Crystal	Space group	Case	Theory	Remark	Result
substitutional Ga on the Si site near the interface of SiO$_{2}$ on the polar faces of GaN	-	a-SiO$_{2}$/GaN(000$\bar{1}$) N-face, interface 2, 1.3 Å into the a-SiO$_{2}$, site bonded to 1 N and 3 O	HSE06 hybrid DFT	one site in one model; a metastable level; involves a charge at which the stack's own anions bond to each other; this method missed its lab check; includes rebonding	mass-weighted displacement ΔQ between the charge states (+1/0) 12.9 amu^½ Å
AlZr$_{3}$	Pm$\bar{3}$m	Zr monovacancy paired with N at an interstitial site	DFT (PBEsol)	not checked against measurements	formation energy relative to that of N's most stable site (extreme Zr-rich limit, where a native defect costs no energy) 2.44 eV; formation energy relative to that of N's most stable site (extreme Al-rich limit, where a native defect costs no energy) 2.00 eV; formation energy relative to that of N's most stable site (chemical potentials midway between their two extremes) 2.22 eV
initially clean Ru(0001) with 5.3 Cl atoms added per nm²	-	recoil ejection of RuCl from the surface, kick along the outward normal to the group fragment of 1 Ru and 1 Cl as a whole with ligands that it shared with its neighbours, which has 9 Ru-Ru and 2 Cl-Ru bonds to the surface and whose Ru lies 1.96 Å below the highest atom, 0.76 nm² cell at 0 K	r2SCAN meta-GGA	this method missed its lab check on differences between elements' cohesive energies	frozen-atom removal energy (to take neutral fragment of 1 Ru and 1 Cl far away with every atom frozen) 8.47 eV
RhCl3 + H2O2 → Rh(OOH)Cl2 + HCl (gas-phase protonolysis)	-	-	ωB97X-D3(BJ)	-	H-Cl distance (new bond in the second product) 1.28 Å; H-Cl Mayer bond order (new bond in the second product) 0.99
N_3≡Ge configuration, Ge substituting for the dangling-bond Ga, near the interface of Si$_{3}$N$_{4}$ on the polar GaN faces	-	depth 0.6 Å in the GaN, Ga-polar (0001) face against Si$_{3}$N$_{4}$, interface 1	r2SCAN meta-GGA	one site in one model; shallow levels aren't counted	stable charge with the Fermi level at the VBM of GaN 2 e; stable charge with the Fermi level at the CBM of GaN 0.00 e
amorphous oxide of In and Ga in the atomic ratio 3:1	-	O atom (bonded to 4 In; 3.44 Å from the defect) at an O vacancy holding one H (charge +1; as H on metal; the missing O was bonded to 3 In; nearest metals In at 2.2 Å, In at 2.5 Å, In at 2.6 Å, In at 2.8 Å and Ga at 3.0 Å)	r2SCAN meta-GGA	such values missed their lab check; a learned potential made the glass	quadrupole coupling C_Q of ¹⁷O -1.40 MHz; field-gradient asymmetry η 0.64
the aqueous cleavage of the Si-Si bond of SiF3-SiH3 (a cluster model of silicon) by water (helped by NH3)	-	3 further explicit waters, etchant at 1 mol/L, associative path	ωB97M-V/SMD//B3LYP-D4	this method missed its lab check; the change with temperature is unreliable	Gibbs energy barrier at 80 °C (largest rise from the reactants or any minimum reached first) 74.1 kJ/mol; log10 of the Eyring rate per bond in s⁻¹ (80 °C, 1 mol/L of etchant) 1.9
reaction Mo(CH3C(CH2)(CH3)N)((CH3)3CN)(N(CH3)2)2* → Mo((CH3)3CN)(N(CH3)2)2* + CH3C(CH2)(CH3)N* on Mo/N-terminated β-Mo2N(001)	-	-	RPBE//rev-vdW-DF2	this method puts whole depositions too far uphill	reaction energy (each species adsorbed separately) -0.20 eV
the reaction SiH3CH3* → CH3* + SiH3* on Si-terminated PtSi(011) (axes b < a < c) precovered with 3.8 CH2CHCH2 per nm²	-	1.58 nm² cell	harmonic transition-state theory on optB88-vdW//rev-vdW-DF2	the same calculation in rev-vdW-DF2 missed its lab check on clean surfaces' barriers; the barrier may be too high, as the path starts above the reactants' lowest state	log10 of the forward rate constant in s⁻¹ (200 °C) -12.2; log10 of the forward rate constant in s⁻¹ (300 °C) -8.2; log10 of the forward rate constant in s⁻¹ (400 °C) -5.3; log10 of the backward rate constant in s⁻¹ (300 °C, per site at unit coverages) -13.3; log10 of the reaction probability per collision from the gas (300 °C, if the layer doesn't block it) -19.3
GaAlAs$_{2}$ (P-4m2) at a substitutional C doping level of 1.4×10²¹/cm³ (12.5% of Ga positions)	-	long-range-ordered alloy, regularly spaced neutral dopants, constrained to the pristine r2SCAN cell, no SO coupling	HSE06 on r2SCAN geometries	not checked against measurements	computed band gap of the undoped host 1.824 eV
hydroxylated α-Al$_{2}$O$_{3}$(0001) (15.3 bridging OH nm⁻²)	-	reaction O-H* + BMe3 → O-BMe2* + CH4 (first ligand exchange), cell area 1.37 nm²	r2SCAN+rVV10	-	length of the new B-O bond in the product 1.36 Å
amorphous HfO$_{2}$ surface with 6.7 nm⁻² OH, modified by OH→F replacement at 3.3 nm⁻²	-	recoil ejection of HfF2 from the surface, 13.9 eV recoil along the outward surface normal applied to HfF$_{2}$ as a unit, bridging ligands included, 4 Hf-O and 1 F-Hf surface bonds, Hf 1.91 Å beneath the topmost atom, 1.19 nm² supercell, T = 0 K, single MD trajectory	r2SCAN molecular dynamics	may be off, as the trajectory didn't conserve energy well; a learned potential made the glass	gain in potential energy (at 14.8 fs) 1.49 eV; gain in potential energy (at 31.3 fs) 3.91 eV; gain in potential energy (at 50.8 fs) 6.07 eV; gain in potential energy (at 74.8 fs) 8.02 eV; gain in potential energy (at 110.8 fs) 9.66 eV; gain in potential energy (at 175.3 fs) 10.18 eV